Computed values

compound; system; theory; remark; mixing energy relative to isostructural PtS2 and PtSe2 sheets [meV/atom]
Pt2Se3S; sheet; PET-OMat-S (machine-learned potential); doubtful: the cell and its end members may not have kept one structure; 10.59